Computed values

We ran GGA-PBEsol on vacancies created by randomly removing Mo atoms in Al8Mo3 (space group C2/m, monoclinic) (concentration 22% on the molybdenum sublattice, 6.1 per 100 sites overall) and found that its closest Mo···Mo contact is 3.23 Å, its shortest Mo–Al distance is 2.51 Å and its closest Al···Al contact is 2.50 Å.
We ran GGA-PBEsol on randomly placed Si atoms on Mo sites in MoSi2 (space group I4/mmm) (12.2 per 100 lattice sites, or 37% of the Mo sites) (remark: the lattice partly rebuilt itself on relaxing) and found that its closest Mo···Mo contact is 3.07 Å, its shortest Mo–Si distance is 2.46 Å and its closest Si···Si contact is 2.30 Å.
We ran GGA-PBEsol on Al randomly substituted for Mo in Al5Mo (space group R-3c, rhombohedral) (concentration 38% on the molybdenum sublattice, 6.2 per 100 sites overall) and found that its closest Mo···Mo contact is 4.83 Å, its shortest Mo–Al distance is 2.67 Å and its closest Al···Al contact is 2.69 Å.